Calculations on K$_{3}$MoO$_{7}$P [C2/m, #12] (300 K) with r2SCAN yield an upper cut-off frequency enclosing 90% of the integrated spectral thermal conductivity κ(ω) of 374 cm^-1.
Calculations on an In2Se3-tet/SiH heterobilayer with r²SCAN+rVV10 yield an interfacial dipole shift of 0.022 eV.
With r²SCAN+SOC, we obtain for Ni5Pt [Amm2] a platinum orbital moment m$_{orb}$ for S ∥ c of 0.087 μB and a Pt orbital moment for magnetization along the a axis of 0.081 μB.
With r2SCAN, we obtain for the 197Au Mössbauer spectrum of Au$_{3}$Ca$_{2}$Ga$_{6}$ [P$\bar{6}$2m, #189] an Au Mössbauer ΔE$_{Q}$ of -1.53 mm/s, a V$_{zz}$ at the Au nucleus of -13.7 ×10²¹ V/m² and a η of the EFG at Au of 0.56.
Calculations on Br$_{3}$K$_{6}$O [R$\bar{3}$c, #167] with HSE06 yield a theoretical energy gap of 0.7 eV.
With r2SCAN, we obtain for the 193Ir Mössbauer spectrum of Ba$_{6}$IrPt$_{2}$ [R$\bar{3}$, #148] an Ir Mössbauer ΔE$_{Q}$ of -0.44 mm/s, a V$_{zz}$ at the Ir nucleus of -2.83 ×10²¹ V/m² and a η of the EFG at Ir of 0.00.
With r²SCAN+rVV10 with HSE06 band edges, we obtain for a Bi$_{2}$Te$_{3}$/phosphorene heterobilayer (remark: this method failed a lab check: barrier for holes) a valence band offset E$_{v}$(phosphorene) − E$_{v}$(Bi$_{2}$Te$_{3}$) of 0.196 eV.
Calculations on GaP$_{0.6875}$Sb$_{0.3125}$/GaP$_{0.5}$Sb$_{0.5}$, pseudomorphic on GaAs(001) with HSE06+SOC (remark: the electron barrier from the first layer into the second and hole barrier from the first layer into the second missed their lab checks) yield a conduction band offset E$_{c}$(GaP$_{0.5}$Sb$_{0.5}$) − E$_{c}$(GaP$_{0.6875}$Sb$_{0.3125}$) of -0.088 eV.
Calculations on Al$_{0.8125}$Ga$_{0.1875}$N/In$_{0.25}$Al$_{0.75}$N, pseudomorphic on GaN(0001) with HSE06+SOC (remark: this method failed a lab check: barrier for holes) yield a valence band offset E$_{v}$(Al$_{0.8125}$Ga$_{0.1875}$N) − E$_{v}$(In$_{0.25}$Al$_{0.75}$N) of -0.133 eV.
Calculations on palladium pyrophosphate [C2/c, #15] with r2SCAN yield a conduction-band polaron mass of 2.0 m0.
With r²SCAN+rVV10 with HSE06 band edges, we obtain for Sb on N's site in Ba3Sr3Sb2N2 [P63/mmc] (in the growth that favours it most) an energy of defect formation with the Fermi level at the gap centre of 3.37 eV.
Calculations on a film of BaH$_{2}$(011) (Pnma) on La$_{2}$O$_{3}$(110) (Ia$\bar{3}$) with r²SCAN+rVV10 with HSE06 band edges (remark: this method missed its lab check) yield a conduction band offset E$_{c}$(BaH$_{2}$) − E$_{c}$(La$_{2}$O$_{3}$) of -0.30 eV.
Calculations on AsBiHg [Cmcm, #63] with r²SCAN+rVV10 yield a V$_{zz}$ at the Hg nucleus of 10.7 ×10²¹ V/m², a η of the EFG at Hg of 0.55, an absolute value of eQV_zz/h at the mercury nucleus of 100 MHz and a highest-frequency Hg NQR line of 52.6 MHz.
With r²SCAN+SOC, we obtain for Cl$_{4}$I$_{2}$MnRb$_{2}$ [I4/mmm, #139] an iodine orbital moment m$_{orb}$ for S ∥ c of 0.017 μB, a Mn orbital moment for magnetization along the a axis of 0.025 μB and an I orbital moment for magnetization along the a axis of 0.080 μB.
With r2SCAN, we obtain for C$_{2}$F$_{5}$LaN$_{4}$Sr$_{3}$ [Cm, #8] an RMS atomic displacement (F, a axis, 298 K) of 0.103 Å, a √⟨u_b²⟩ of F at 298 K of 0.104 Å and an rms displacement of F along c at 298 K of 0.103 Å.
With r²SCAN+rVV10, we obtain for AuCl$_{2}$Cs [P6$_{3}$/mmc, #194] an absolute value of eQV_zz/h at the gold nucleus of 543 MHz and a highest-frequency Au NQR line of 272 MHz.
Calculations on Au$_{3}$CsS$_{2}$ [P$\bar{3}$m1, #164] with r²SCAN+rVV10 yield an absolute value of eQV_zz/h at the gold nucleus of 622 MHz and a highest-frequency Au NQR line of 312 MHz.
Calculations on AuCs$_{3}$K$_{2}$Sb$_{2}$ [R$\bar{3}$m, #166] with r²SCAN+rVV10 yield an absolute value of eQV_zz/h at the gold nucleus of 699 MHz and a highest-frequency Au NQR line of 350 MHz.
Calculations on R-3m RbYS2(10-11) on Pn-3m SiC2N4(110) with r²SCAN+rVV10 yield a W$_{sep}$ of 0.17 J m-2 and a shortest interatomic distance across the interface of 3.07 Å.
Calculations on a Sn$_\text{Sb}$ center in antimony sulfate [P2$_{1}$/c, #14] (4e site, x = 0.12, y = 0.2, z = 0.44, in the growth limit that most favours the defect) with r²SCAN with HSE06 band edges yield an energy of defect formation with the Fermi level at the gap centre of 0.10 eV.
With r²SCAN+rVV10 with HSE06 band edges, we obtain for a film of RbDyO$_{2}$(10$\bar{1}$4) (R$\bar{3}$m) on Bi$_{2}$Sn$_{2}$O$_{7}$(110) (Fd$\bar{3}$m) (remark: 4f levels left out) a conduction band offset E$_{c}$(RbDyO$_{2}$) − E$_{c}$(Bi$_{2}$Sn$_{2}$O$_{7}$) of 2.08 eV.
With r²SCAN+SOC, we obtain for CoGeV$_{6}$ [Pm$\bar{3}$, #200] a V orbital magnetic moment (spin quantization axis along b) of -0.005 μB and a Co orbital magnetic moment (spin quantization axis along b) of 0.041 μB.
Calculations on AsFe$_{2}$PSr [I4mm, #107] with r²SCAN+SOC yield an orbital magnetic moment of iron with spins along [1 $\bar{1}$ 0] of 0.060 μB and an iron orbital moment m$_{orb}$ for S ∥ c of 0.058 μB.
Calculations on CrNi$_{12}$Zn$_{3}$ [P4/mmm, #123] with r²SCAN+SOC yield a chromium orbital moment m$_{orb}$ for S ∥ c of 0.010 μB and a Cr orbital moment for magnetization along the a axis of 0.002 μB.